First-principles data

YbPdPb (P-62m) / HSE12s / density of states within about 0.4 eV of the Fermi level: 0.377 states/eV per atom
O₇PbTi₃ (P2₁/m) / DFT (r2SCAN) / onset of strong absorption (10 per μm): 3.519 eV / reflectance at 589 nm: 20.06 % / refractive index at 589 nm: 2.622 / extinction coefficient at 589 nm: 0.000 / refractive index at 193 nm: 2.282 / extinction coefficient at 193 nm: 1.202
chalcopyrite CdP₂Si(1 1 0) slab, 6.0 Å film / hybrid DFT (HSE06) / computed smallest direct gap: 1.230 eV [expt.: bulk CdP2Si (chalcopyrite, I-42d): smallest direct gap = 2.71 eV (90 K, thermoreflectance)]
La₂NiY (P4mm) / DFT (PBEsol) / bulk modulus: 39 GPa
Hf₂InN₄Zr₃ (C2/m) / PET-MAD-S 1.6 (machine-learned potential) / transverse speed of sound in a polycrystal: 2.941 km/s / elastic Debye temperature: 398.8 K
Sb₂SnTe₄ (R-3m) / hybrid DFT (HSE06) / computed widest gap near the Fermi level: 0.517 eV / computed gap between filled and empty levels: 0.517 eV
Al₂GaN₃ (P4/nmm), O(N) center (next to 5 Al and 1 Ga), 1 in 24 / hybrid DFT (HSE06) / computed gap between filled and empty levels: 0.000 eV
CsH₆KSi (F-43m) / DFT (PBEsol) (remark: without LO-TO splitting) / highest zone-center phonon: 1742 cm-1
Co₆IrNi (P-6m2), Hᵢ⁰ center, 24-atom cell / DFT (PBEsol) / density of states within about 0.4 eV of the Fermi level: 1.053 states/eV per atom / spin polarisation near the Fermi level: -24.83 % / net spin moment of the cell: 31.04 μB / largest spin moment on one atom: 1.633 μB
kagome metal KSb₅V₃, In(Sb) center (3-fold site), 1 in 15 / DFT-LDA / density of states within about 0.4 eV of the Fermi level: 0.610 states/eV per atom
Rh4Sn5 (Fmmm), neutral Rh vacancy (site 3 of 3), 36-atom cell / DFT (r2SCAN) / mean outward shift of the defect site's first shell of neighbours: -0.027 Å / largest shift of a host atom: 0.105 Å
FeLiO₆Pb₂, (010)-oriented slab, about 8 Å thick (on the ordered crystal's own axes), with Sn for the outermost Pb / hybrid DFT (HSE06) / magnetic moment: 0.5 μB/atom
ZrRu2Si2 (I4/mmm) / MACE-MPA-0 (machine-learned potential) (remark: without LO-TO splitting) / highest zone-center phonon: 477 cm-1
F₇K₃Zn₂ (I4/mmm), Sr(K) center (12-fold site), 1 in 6 / DFT (PBEsol) / computed widest gap near the Fermi level: 3.913 eV / computed gap between filled and empty levels: 0.000 eV
CrB-type GeY(1 1 0) slab (Cmcm), 7.9 Å film / r2SCAN+D3(BJ) / density of states within about 0.2 eV of the Fermi level: 0.800 states/eV per atom
CaNi₄O₈ (R-3m), P(O) center (site 1 of 2), 1 in 16 / DFT (r2SCAN) / lattice constant a: 5.694 Å / lattice constant c: 16.56 Å / mean distance from the doped site to its 3 nearest neighbours: 2.211 Å / change in volume per atom: 0.471 %
Au₅Ga₂Zn₂(0 0 1) slab (C2/m), 10.5 Å film / HSEsol (remark: doubtful) / density of states within about 0.2 eV of the Fermi level: 0.205 states/eV per atom
BaPt4Al4, (101) film, about 8 Å thick (on the ordered crystal's own axes), with In for the outermost Al / DFT (r2SCAN) / density of states within about 0.2 eV of the Fermi level: 0.465 states/eV per atom
AlCoRhZn (F-43m), Zn(Co)⁰ center, 32-atom cell, from the pure elements / DFT (PBEsol) / formation energy: 0.2 eV
Na3Tl2Br5 (C2/m) / DFT (PBEsol) / transverse speed of sound in a polycrystal: 1.329 km/s / elastic Debye temperature: 142.2 K
GePd₃PtSi₂SnZr₄ (Cm) / r2SCAN0 / volume: 19 Å³/atom
Ag₂Cl₆Zr (R-3) / hybrid DFT (HSE06) / lattice constant a: 6.833 Å / lattice constant c: 17.87 Å / density: 3.583 g/cm³ / mean distance to the nearest neighbour: 2.505 Å / shortest distance between two atoms: 2.472 Å
Al₃N₂Y₉ (P-3m1), Al(Y)⁰ center (13-fold site), 28-atom cell / DFT (r2SCAN) / density of states within about 0.4 eV of the Fermi level: 0.617 states/eV per atom
La4CoTe2 (I4/mmm) / DFT (PBEsol) / volume: 29 Å³/atom
ordered In₀.₅Al₀.₅O (R-3m), V(Al)⁰ center, 28-atom cell / DFT (r2SCAN) / mean outward shift of the defect site's first shell of neighbours: 0.234 Å / largest shift of a host atom: 0.235 Å
Si₃Ti₅ (P6₃/mcm), In(Ti) center (15-fold site), 1 in 20 / DFT (PBEsol) / density of states within about 0.4 eV of the Fermi level: 0.717 states/eV per atom
BeTe₄Zn₃ (P-43m), Ga(Zn) center, 1 in 12 / hybrid DFT (HSE06) (remark: doubtful: it includes the strain energy of another functional's geometry) / substitution energy: 1.6 eV
IrNiY₂ (Fm-3m), Hf(Y) center, 1 in 16 / r2SCAN+rVV10+SOC / density of states within about 0.4 eV of the Fermi level: 0.553 states/eV per atom
AlMo₄NiRh₂ (P4/mmm) / r2SCAN+rVV10 / density of states within about 0.4 eV of the Fermi level: 0.708 states/eV per atom
Y5PdTe4 (I4/m) / TASK / density of states within about 0.2 eV of the Fermi level: 0.669 states/eV per atom
Sr3In4Ge2 (C2/m) / DFT (PBEsol) / lowest optical phonon at the zone centre (negative if imaginary): 49.41 cm⁻¹
C₂Hf₄N₃Zr(1 1 0) slab (I4mm), 6.8 Å film / DFT (PBEsol) / surface energy: 1.7 J/m2